crystal	symmetry	system	observed	functional	remark	result
S2 Se1 Sn4 Te1	No. 6	(001) in-plane biaxial strain of -1.5%	-	rev-vdW-DF2	-	elastic strain energy 3.339 meV per atom; average of the two in-plane principal stresses (tension taken as positive) -1.290 GPa
S3 Se1 Sn1 Zr1	No. 156	under uniaxial strain of +0.75% in the [1-100] direction	-	PET-OMat-S+D3(BJ) (machine-learned potential)	-	elastic strain energy 0.449 meV per atom; σ (uniaxial, tension positive) 0.842 GPa
Li4 O10 Si1 Sn1 Ti2	No. 115	-	-	WC	-	CBM effective mass 2.22 m_e
SnGe2SiO8	Pmmm	+0.75% biaxial strain in the (001) plane	-	PBE	-	cell volume per atom 10.2 Å3/atom
Ga3 In2 N6 Y1	No. 156	(0001) in-plane biaxial strain of +0.75%	-	HSE06@PBE	-	computed minimum direct energy gap 1.567 eV
Mo1 N2 Ti1	No. 187	(0001)-plane biaxial strain: +1.6%, cell clamped out of plane	-	LDA	-	computed energy gap 0.00 eV
S1 Se1 Sn1	No. 156	-	-	LDA	doubtful: it includes the strain energy of another functional's geometry	formation energy from the elements -0.39 eV/atom
C4 Cr4 Ti1 V1	No. 12	-	-	PBE	-	cell volume per atom 9.8 Å3/atom
NiCl2 (nickel chloride)	No. 225	-	NiCl2 (hexagonal, R-3m): density = 3.55 g/cm³ (298 K)	rev-vdW-DF2	-	ρ_calc 3.902 g/cc; average distance from each atom to its closest neighbor 2.616 Å; unit cell dimension a 6.042 Å; shortest distance between nickel and a neighbouring atom 2.616 Å
K4 O6 Sb1 Ta1	No. 143	-	-	r2SCAN	-	cell volume per atom 17.1 Å3/atom
Cd3 Pd1	No. 221	-	-	PBEsol	-	unit cell dimension a 4.157 Å; ρ_calc 10.26 g/cc; average distance from each atom to its closest neighbor 2.939 Å
ordered Ga0.5Al0.5As	No. 8	under uniaxial strain of -1.5% in the [100] direction	-	CHGNet 0.3.0 (machine-learned potential)	-	cell volume per atom 23.6 Å3/atom